The band of the bend of OH bonded to two Hf (the 2nd highest in wavenumber of 3 such; one mode per cell) at the reacting site before the step O-H* + O-HfCl3* → (O)2HfCl2* + HCl (earlier: HfCl4 binds at O-H and loses Cl as HCl) on hydroxylated m-HfO2(-111) surface (OH coverage: 2.3 nm⁻² terminal, 2.3 nm⁻² bridging) (1.3 nm² per periodic cell) was studied in rev-vdW-DF2 (remark: not checked against measurements), where its integrated IR absorption intensity per cell, polarised along the surface normal equals 14 km/mol. the reaction Ir(MeCp)(cod)* → Ir(cyclo[CCH2CH2CHCHCH2CH2CH])(MeCp)* + H* on Ir(111) precovered with 5.0 O per nm² (1.61 nm² cell, cod: 1,5-cyclooctadiene) was studied in rev-vdW-DF2 (remark: this method missed its lab check on clean surfaces' barriers; an adsorbate's ring lies on the surface, and has nearly left its metal), where its reverse barrier referenced to the products adsorbed separately equals 2.60 eV. Within r2SCAN-D4//ωB97X-D3(BJ), the gas-phase conversion of Hf(OH)I3 to Hf(OH)2I2 via protonolysis by H2O with release of HI (remark: the same calculation in ωB97M-V missed its lab check on activation energies) is found to have an enthalpy of activation at 298 K (singlet pathway, from separated reactants) of 12.2 kJ mol⁻¹. Within GGA-PBEsol, Zn diffusion along the Σ3 (112)[1-10] symmetric tilt grain boundary in fcc Rh (remark: the same calculation in r2SCAN missed its lab check) is found to have a Q ∥ [1-10] (incl. any defect formation) of 2.66 eV and a Q ∥ [11-1] (incl. any defect formation) of 2.64 eV. An O atom (neighbours Ga at 1.84 Å (which has 4 O), Ga at 1.85 Å (4 O), Zn at 1.93 Å (4 O); 3.76 Å from the defect) at an O vacancy (charge +2; the missing O was bonded to 2 Ga and 1 Zn; nearest metals Ga at 1.9 Å, Zn at 2.0 Å, Ga at 2.7 Å, Ga at 3.3 Å and Zn at 3.4 Å) in amorphous oxide of Ga and Zn in the atomic ratio 1:1 was studied in r²SCAN (remark: not checked against measurements; a learned potential made the glass; without the cell's charged background, about 0.2 eV higher per unit of positive charge; with the core hole its sign may differ), where its initial-state contribution to the O 1s binding energy shift from the average over O atoms in the defect-free film equals 0.16 eV and its initial-state ΔBE(O 1s) vs. the same atom without the defect equals -0.90 eV. Within r2SCAN+rVV10, a 6-atom Zn cluster on TiN(111), with a full layer of O in the places of the next N (lowest flat-lying form) (remark: an idealized termination) is found to have a min. d(Zn–Zn), intracluster of 2.46 angstrom, a minimum distance to surface O atoms of 2.16 angstrom, a Σq_Bader over the cluster atoms of 1.76 e, a net spin magnetisation of the cluster by Hirshfeld partitioning of 0.0 μB and an E_adh, frozen free-cluster reference (positive = bound) of 5.49 eV. Within RPBE//rev-vdW-DF2, Si3H8 adsorbed on the Ni/Si-terminated (111) surface of NiSi precovered with 1.9 dmap per nm² (1.54 nm² cell, dmap: 1-dimethylamino-2-propoxide) (remark: the same calculation in rev-vdW-DF2 missed its lab check on clean surfaces; an adsorbed state may be short-lived; it may split as it lands; the layer has a lower arrangement that the search missed; the clean surface's cell may differ in width) is found to have an adsorption energy relative to that on the clean surface (positive = destabilized) of -0.12 eV. Within rev-vdW-DF2, MoCp2Cl2 adsorbed on Mo(110) precovered with 24.0 B per nm² (slab cell with a surface area of 1.75 nm²) (remark: this method missed its lab check on clean surfaces; the search may have missed a lower arrangement of the layer) is found to have an energy of adsorption (negative = exothermic) of -2.01 eV. Within HSE06 on r2SCAN+rVV10 geometries, a ZrSe2-supported SnSSe layer (S-Sn-Se upward) in AbC BaC registry (stacking order: bottom → top, anions: uppercase, in-plane lattices: strained to match) (remark: not checked against measurements) is found to have a computed E_g of 0.9 eV. Within r²SCAN, Mg on Si's site next to interstitial K in alpha-quartz SiO2 (P3221) (in its lowest form at each charge) (remark: depends on the cell's size; not checked against measurements) is found to have a P_min (q = -1, E_F at VBM), lowest principal value of the elastic dipole tensor P_ij (P > 0 for expansion) of 5.1 eV, an elastic dipole P_mid (intermediate eigenvalue, positive for outward expansion of the crystal), charge -1, E_F = VBM of 12.1 eV and an elastic dipole tensor, max. principal value (q = -1, E_F at VBM, > 0 for expansion) of 21.7 eV. One CO2 molecule in TiSi2O6 in the amorphous state (static geometry at the minimum-energy site of one simulation cell, centre 3.13 Å from the closest atom of the guest-free glass, closest contact O···Ti = 2.54 Å) was studied in r2SCAN+rVV10 (remark: a learned potential made the glass; for the intact gas, which may also react with the glass), where its largest harmonic wavenumber of the guest species with the host immobilized equals 2410 cm^-1, its 2nd highest harmonic frequency of the guest (host atoms fixed) equals 1360 cm^-1, its 3rd highest harmonic frequency from the guest-only partial Hessian equals 640 cm^-1, its 4th highest harmonic normal-mode frequency of the gas species with the glass network fixed equals 630 cm^-1, its 5th highest harmonic normal-mode frequency of the gas species with the glass network fixed equals 140 cm^-1 and its 6th highest harmonic normal-mode frequency of the gas species with the glass network fixed equals 120 cm^-1. Within HSE06-D3(BJ)//r2SCAN+rVV10, the reaction BH2* → BH* + H* (decomposition of an adsorbed fragment; the group's H moves to a surface C atom that is bonded to its site) at the two atoms of one dimer (C-BH2 and bare C) on diamond(001)-2×1 with H on all other surface sites (in-plane supercell area 1.01 nm²) (remark: r2SCAN+rVV10 missed its lab check on barriers; the surface rearranged as it relaxed) is found to have an activation barrier of 1.04 eV. Within r²SCAN, a substitutional N impurity at the P site neighboring a substitutional O impurity at the P site in InP (charge -1, atom: N with 4 In at 2.20 to 2.34 Å, part of the defect) is found to have a ground-state partial charge on nitrogen from Bader analysis of -1.25 e. F on O's site next to N on O's site in hexagonal La2O3 (P-3m1) (charge -1, spin 1/2, on the O site with 6 La at a mean 2.73 Å and the O site with 4 La at a mean 2.39 Å, about Cs symmetry, nucleus: La with 1 N at 2.30 Å and 6 O at 2.38 to 2.83 Å, 6.69 Å from the atom with the most spin) was studied in r2SCAN on HSE06 geometries (remark: hardly checked against measurements for such a metal; this charge is never the stable one; the defect's images may have set the spin's place; the orbital term is left out, and may be large; the isotropic part lacks core polarization), where its ¹³⁹La isotropic hyperfine coupling constant equals 28.0 MHz and its anisotropic ¹³⁹La hyperfine coupling constant b (A∥ = a + 2b) equals -0.62 MHz. Within rev-vdW-DF2, the band of the symmetric C-H stretch of CH3 bonded to Si (3 modes per cell) at the reacting site after the step SiMe3(NMe2) → SiMe3* + NMe2* on adsorbate-free β-Ga2O3(010) surface (1.4 nm² per periodic cell) (remark: such values missed their lab check in r2SCAN+rVV10; the product may have lower forms) is found to have an intensity-weighted band center in the harmonic approximation of 2897 cm^-1. the wet chemical oxidation of the Si-Si bond of Si(OH)3-Si(SiH3)3 (Si cluster model) with aqueous H2O2 (pathway other than the lowest located, oxidation via two or more elementary steps, 3 additional waters treated explicitly, 1 molar etchant) was studied in ωB97M-V/C-PCM//B3LYP-D4 (remark: this method missed its lab check), where its overall free-energy barrier ΔG‡ (25 °C, largest climb from the reactants or any earlier minimum) equals 95.5 kJ mol⁻¹.